* surface reaction C2(ad) → 2 C(ad) on the (Al,Co)-terminated CoAl(110) slab: optB88-vdW//rev-vdW-DF2 (remark: not checked against measurements; the program warned about an electronic state) ΔrE for separately adsorbed species -0.02 eV
* gas-phase dissociation 4-NCC6H4NH2 → C6H6N (SMILES Nc1cc[c]cc1) + CN, parent molecule: 4-aminobenzonitrile: CCSD(T)//ωB97X-D3(BJ) (remark: not checked against measurements) BDE at 0 K 5.86 eV
* heavily Sb-doped 4H-SiC (P6_3mc) with 2.78% substitution on the Si sublattice (1.3×10²¹ cm⁻³), periodic array of neutral dopants, site beside 4 C (quasi-cubic), at the undoped r2SCAN lattice, site symmetry 3m: r2SCAN meta-GGA (remark: the same calculation in HSE06 missed its lab check; another form is close in energy, and other methods may prefer it) change in the electron optical mass on including SOC (rigid bands of the undoped host filled with as many electrons) 0.0 %
* gas-phase reaction BCl2(NHiPr) → BCl2(NH2) + propene: transition-state theory on PBE0-D3(BJ) (remark: not checked against measurements) lg(k∞/s⁻¹) at T = 200 °C -21.5, lg(k∞/s⁻¹) at T = 300 °C -15.3, lg(k∞/s⁻¹) at T = 400 °C -10.9